* Ga-doped zinc-blende Al0.75Sc0.25N (33.3% of cations replaced), stress-free, one quasi-random Al20Ga16Sc12N48 cell: r2SCAN+rVV10 volume per cation site 23.26 Å³
* polar Pca2₁ Hf0.5Zr0.5O2 containing Al on 6.25% of cation sites together with compensating O-site vacancies on 1.56% of O sites, (111) film at 0% biaxial strain, one quasi-random Hf15Zr15Al2O63 cell, single domain, axis 1 the long one and 3 along the polarization as counted from fluorite: DFT (r2SCAN) (remark: not checked against measurements) piezoelectric constant e33 -1.21 C/m², piezoelectric constant e31 -1.83 C/m², piezoelectric constant e32 -1.58 C/m², piezoelectric constant e15 -0.29 C/m², piezoelectric constant e24 0.94 C/m²
* the gas-phase reaction ScI → Sc + I: a collision-limit estimate on r2SCAN-D4//PBE0-D3(BJ) (remark: not checked against measurements; a ground state's spin is unsure) log10 of an upper bound on the high-pressure rate constant in s⁻¹ (200 °C) -21.3, log10 of an upper bound on the high-pressure rate constant in s⁻¹ (300 °C) -14.9, log10 of an upper bound on the high-pressure rate constant in s⁻¹ (400 °C) -10.5
* isolated system of one neutral palladium atom and one neutral xenon atom, lowest electronic state found, classical scattering by the repulsive part of the potential, Xe striking Pd at rest, by laboratory energy: scalar-relativistic r2SCAN (remark: not checked against measurements) nuclear stopping cross section (at 223 eV) 592 eV Å², nuclear stopping cross section (at 670 eV) 1180 eV Å², nuclear stopping cross section (at 2234 eV) 2240 eV Å², nuclear stopping cross section (at 6701 eV) 3630 eV Å²
* gaseous SiF2(NCO), name: difluoro(isocyanato)silicon: ωB97X-D3(BJ) zero-point energy 0.541 eV, lowest harmonic wavenumber 20 cm-1, highest harmonic wavenumber 2387 cm-1
* clean Ru(0001), surface Ru atom (bonded to 9 Ru, and to Cl of the adsorbate; level with the adsorbate-free surface's top heavy atom; one of 8 alike) beside the adsorbed product of the step TiCl2* → TiCl* + Cl* (earlier: TiCl4 dissociates at its bond to Cl, then the fragment gives Cl to the face), coverage 0.99 per nm²: r2SCAN+rVV10 (remark: the product may have lower forms) shortest bond length Ru-Ru 2.57 Å, longest bond length Ru-Ru 2.73 Å, bond length Ru-Cl (to the adsorbate) 2.51 Å
* Al (#225), defect pair of copper and off-center sulfur, each replacing one aluminum atom,, 108-site supercell: PBEsol on rescaled r2SCAN geometries (remark: not checked against measurements; takes r2SCAN's k-mesh correction, which is too large for this functional; may include binding to the vacancy beside S; may not be converged with the k-mesh; only an order of magnitude, with no vibrational entropy) log10 of the equilibrium pairing constant (the pairs' concentration over the product of the lone atoms', all per host atom, in dilute solution at 100 °C) 2.2, log10 of the equilibrium pairing constant (the pairs' concentration over the product of the lone atoms', all per host atom, in dilute solution at 400 °C) 1.7
* Si-for-Ti substitution at the (113) twin boundary of C54-TiSi2, 1.4 solute atoms per nm², with a the shortest axis and c the longest: DFT (r2SCAN) (remark: not checked against measurements) segregation energy from the same sort of site in bulk TiSi2 (negative if bound) (most stable site) -2.35 eV
* an isolated pair of neutral Cr and Ga atoms, lowest electronic state found, relative to the separate atoms: scalar-relativistic MP2 (remark: not checked against measurements; less sure, as one determinant describes the pair poorly) interaction energy (1.2 Å apart) 38.12 eV
* amorphous SiO2 with 4.1 Si-CH3 per nm², one impact of a neutral 25 eV Ar atom, incident along the normal, aimed at a point 0.1 Å from the highest Si atom, on a line that passes 1.28 Å from H 1.7 Å above the top and 1.40 Å from C 0.8 Å above the top, slab at 0 K, at the moment of the greatest force on the projectile: DFT (r2SCAN) (remark: not checked against measurements; one trajectory, not a mean; a learned potential made the glass) potential energy (relative to the slab at rest and the projectile far away) 13.15 eV
* wurtzite AlN doped with Hf (12.5% of cation sites), charge-compensated by cation vacancies (4.17% of cation sites), stress-free, one quasi-random Al40Hf6N48 cell: r2SCAN+rVV10 density 4.502 g/cm³, effective polar phonon frequency (perpendicular to c) 643 cm-1, effective polar phonon frequency (along c) 480 cm-1
* gaseous SnH2Cl, name: chlorodihydridotin: B2GP-PLYP-D3(BJ)//ωB97X-D3(BJ) (remark: not checked against measurements) vertical ionization energy 8.75 eV, adiabatic ionization energy 7.81 eV, vertical electron affinity 1.84 eV, adiabatic electron affinity 2.54 eV, anion vertical detachment energy 3.02 eV